DFT results

When a surface In atom (bonded to 5 O; 1.5 Å below the adsorbate-free surface's top heavy atom) beside the adsorbed product of the step O-GaEt2* + H2O → O-GaEt(OH)* + C2H6 (earlier: GaEt3 binds at O-H and loses Et as C2H6) on hydroxylated bixbyite In2O3(111) substrate with 3.4 × 10¹⁴ bridging OH groups/cm² (coverage = 0.56/nm2) is calculated with r2SCAN ΔSCF on r2SCAN+rVV10 geometries (remark: its lab check passed, but had no case like this; its calibration, in a metal, may not carry over; the product may have lower forms), the core-level In 3d5/2 binding energy (from the vacuum level of the adsorbate-free surface, calibrated to one measured line) is 448.76 eV. When a surface In atom (bonded to 3 P, and to N of the adsorbate; 0.4 Å below the adsorbate-free surface's top heavy atom; one of 2 alike) beside intact adsorbed Hf(NMe2)4 on clean InP(110) slab (coverage = 0.68/nm2) is calculated with HSE06 ΔSCF on r2SCAN+rVV10 geometries (remark: its lab check passed, but had no case like this; its calibration, in a metal, may not carry over), the core-level In 3d5/2 binding energy (from the vacuum level of the adsorbate-free surface, calibrated to one measured line) is 449.13 eV. We ran HSE06 ΔSCF on r2SCAN+rVV10 geometries on an In atom (in C2H6In; bonded to 2 C, and to O of the surface) of reacted InMe3 (split into C2H7InO (with OH from the slab, with no bond to the surface) and CH3 (on Si)) on OH–Si(111) with 100% coverage of the atop sites (coverage = 0.87/nm2) (remark: its lab check passed, but had no case like this; an idealized termination; its calibration, in a metal, may not carry over; other products may be lower; less sure, as electrons probably drifted into a level that the hole pulls down) and found that its core-level In 3d5/2 binding energy (from the vacuum level of the adsorbate-free surface, calibrated to one measured line) is 450.27 eV. When an In atom (in C2H6In; bonded to 2 C, and to 2 O of the surface) of the adsorbed product of the step O-H* + InMe3 → O-InMe2* + CH4 on Ge(100)-(2×1) with every dimer capped by one OH and one H, the OH groups aligned on one side of the row (coverage = 0.78/nm2) is calculated with PBEsol ΔSCF on r2SCAN+rVV10 geometries (remark: its lab check passed, but had no case like this; its calibration, in a metal, may not carry over; the product may have lower forms), the core-level In 3d5/2 binding energy (from the vacuum level of the adsorbate-free surface, calibrated to one measured line) is 449.14 eV. We ran HSE06 ΔSCF on r2SCAN+rVV10 geometries on an In atom (bonded to 3 C, and to O of the surface) of intact adsorbed (3-dimethylaminopropyl)dimethylindium on am-InGaZnO4 with a surface OH concentration of 6.9 per nm² (coverage = 0.86/nm2) (remark: its lab check passed, but had no case like this; one small patch, and a learned potential made the glass; the surface is metastable, as it has a lower form; partly dissociated, with a bond stretched by over 18%; its calibration, in a metal, may not carry over; a bond of the surface opens) and found that its core-level In 3d5/2 binding energy (from the vacuum level of the adsorbate-free surface, calibrated to one measured line) is 448.58 eV.